We ran RPBE-D3//r²SCAN+rVV10 on EtOH adsorbed on amorphous SiO2 with 2.1 OSiMe3 and 2.1 OH per nm² (adsorbed as the whole molecule, 0.69 per square nanometre) (remark: not checked against measurements; distant slab atoms move, so it may depend on the cell's size; one small patch, and a learned potential made the glass; the surface is metastable, as it has a lower form) and found that its adsorption energy (negative if bound) is -0.70 eV. We ran LAK on r²SCAN geometries on an In atom (bonded to 6 O; 3.79 Å from the defect) at interstitial H (charge -1; as a hydroxyl; nearest metals In at 2.6 Å, In at 2.7 Å, In at 2.7 Å, In at 2.8 Å and In at 2.9 Å) in amorphous multicomponent oxide with In, Ga and Zn cations in a mole ratio of 10:1:1 (remark: such values missed their lab check, which had only other elements; a learned potential made the glass; it may ionize in a larger cell; metals trap two of the electrons, and in HSE06 such forms are almost never as stable as charge +1) and found that its quadrupole coupling C_Q of ¹¹⁵In is 161 MHz. We ran harmonic transition-state theory on rev-vdW-DF2 on the reaction (EtCp)* + O* → cyclo[C(CHCH3)CHCHCHCH]* + OH* on Ir(211) (remark: this method missed its lab check on barriers) and found that its log10 of the forward rate constant in s⁻¹ (200 °C, per site at unit coverages) is -3.1, its log10 of the forward rate constant in s⁻¹ (300 °C, per site at unit coverages) is -0.3, its log10 of the forward rate constant in s⁻¹ (400 °C, per site at unit coverages) is 1.7 and its log10 of the backward rate constant in s⁻¹ (300 °C, per site at unit coverages) is -2.4. We ran ωB97M-V//ωB97X-D3(BJ) on the gas-phase dissociation Ru(allyl)Cl(CO)3⁺ → Ru(allyl)(CO)3 + Cl⁺ (remark: not checked against measurements) and found that its dissociation energy at 0 K is 8.10 eV. We ran HSE06 on HfO$_{2}$ (polar orthorhombic Pca2₁) doped with Cr on 18.8% of the cation sublattice and charge-balanced by vacancies on 4.69% of O sites (stress-free, one Hf$_{26}$Cr$_{6}$O$_{61}$ SQS, monodomain, 1 = long axis, 3 = polarization direction with fluorite as the nonpolar reference) (remark: not checked against measurements) and found that its elastic constant C11 is 248 GPa, its elastic constant C22 is 353 GPa, its elastic constant C33 is 324 GPa, its elastic constant C23 is 98 GPa, its elastic constant C13 is 53 GPa and its elastic constant C12 is 105 GPa. When the metal atom (of those within 4 Å) whose 1s level changes most at an O vacancy (charge +2) in amorphous In-Ga oxide (In:Ga = 3:1) is calculated with r2SCAN (remark: such values missed their lab check; a learned potential made the glass; some sites include a lasting rearrangement of the glass), the size of the quadrupole coupling C_Q of ⁷¹Ga (mean over 4 sites where that is Ga) is 22.2 MHz, the size of the quadrupole coupling C_Q of ⁷¹Ga (lowest of 4 sites where that is Ga) is 10.4 MHz, the size of the quadrupole coupling C_Q of ⁷¹Ga (highest of 4 sites where that is Ga) is 30.3 MHz and the scatter (1σ) of the size of the quadrupole coupling C_Q of ⁷¹Ga (over 4 sites where that is Ga) is 9.3 MHz. When InMe3 adsorbed on Ge(100)-(2×1), with one Cl on each dimer atom (adsorbed as the whole molecule, 0.78 per square nanometre) is calculated with r²SCAN+rVV10 (remark: at best metastable, as a reacted form is lower in r2SCAN+rVV10), the deformation energy of the surface is 0.01 eV, the deformation energy of the adsorbate is 0.01 eV, the interaction energy of the deformed adsorbate and surface is -0.45 eV and the nonlocal dispersion term of the adsorption energy is -0.26 eV. We ran r2SCAN on an O atom (bonded to 1 In, 1 Ga and 1 Zn; 2.96 Å from the defect) at an O vacancy holding one H (charge -1; as H on metal; the missing O was bonded to 1 Ga and 3 Zn; nearest metals Ga at 1.7 Å, Zn at 2.0 Å, Zn at 2.5 Å, Zn at 2.6 Å and Zn at 3.3 Å) in amorphous In-Ga-Zn oxide (In:Ga:Zn = 1:1:4) (remark: not checked against measurements; a learned potential made the glass; it may ionize in a larger cell; metals trap two of the electrons, and in HSE06 such forms are almost never as stable as charge +1; includes a lasting rearrangement of the glass; without the cell's charged background, about 0.2 eV higher per unit of positive charge; with the core hole its sign may differ) and found that its initial-state O 1s binding-energy shift (relative to its element's mean in the defect-free film) is -0.51 eV and its initial-state O 1s binding-energy shift (relative to the same atom without the defect) is -0.12 eV.